DFT results

3C-SiC, Mg_i, +2 charge state, 1 × 10²⁰ defects per cm³, excluding phonon scattering by free carriers; r²SCAN + T-matrix and Boltzmann transport (remark: this method missed its lab check on dopants that give free carriers; the defect's scattering is probably a little low); mean phonon-defect scattering rate τ⁻¹ at 2 THz from the force-constant perturbation VK alone 0.094 ns⁻¹; mean phonon-defect scattering rate τ⁻¹ at 3 THz from the force-constant perturbation VK alone 0.54 ns⁻¹; mean phonon-defect scattering rate τ⁻¹ at 4 THz from the force-constant perturbation VK alone 2.0 ns⁻¹; mean phonon-defect scattering rate τ⁻¹ at 6 THz from the force-constant perturbation VK alone 12 ns⁻¹; mean phonon-defect scattering rate τ⁻¹ at 8 THz from the force-constant perturbation VK alone 68 ns⁻¹; mean phonon-defect scattering rate τ⁻¹ at 12 THz from the force-constant perturbation VK alone 200 ns⁻¹